DFT results

TaTi6Sc2N9 (space group No. 162) / r2SCAN meta-GGA / net spin moment 0.00 μB/atom
Zn4Co3 (space group No. 164) / r2SCAN meta-GGA (remark: the magnetic order is undecided) / net spin moment 0.00 μB/atom
PbGe51 (space group No. 1) / r2SCANh / net spin moment 0.00 μB/atom
NiSr2F6 (space group No. 14) / r2SCAN+U+rVV10 (remark: the magnetic order is undecided) / net spin moment 0.22 μB/atom
RaB6 (space group No. 221) / r2SCAN+rVV10 / net spin moment 0.00 μB/atom
ordered W0.3125Mo0.6875 (space group No. 6) / r2SCAN meta-GGA / net spin moment 0.00 μB/atom
Sc2Mg3O6 (space group No. 12) / HSE06 hybrid DFT / net spin moment 0.00 μB/atom
HfPdF8 (space group No. 15) / r2SCAN+rVV10 / net spin moment 0.00 μB/atom
MgLiSbO4 (space group No. 122) / r2SCAN meta-GGA / net spin moment 0.00 μB/atom
GdSc3S6 (space group P63/m) / r2SCAN meta-GGA (remark: the magnetic order is undecided) / net spin moment 0.00 μB/atom
GaLa2N3 (space group No. 15) / r2SCAN+rVV10 / net spin moment 0.00 μB/atom
Ba24Rh(BO3)8P7 (space group P-3m1) / r2SCAN meta-GGA / net spin moment 0.00 μB/atom
MgZnGa2S5 (space group P3m1) / HSE06 hybrid DFT / net spin moment 0.00 μB/atom
Ac3S4 (space group I-43d) / r2SCAN meta-GGA / net spin moment 0.00 μB/atom
GaZnAgS3 (space group No. 20) / HSE06 hybrid DFT / net spin moment 0.00 μB/atom
orthorhombic perovskite lanthanum gallium oxide / r2SCAN meta-GGA / net spin moment 0.00 μB/atom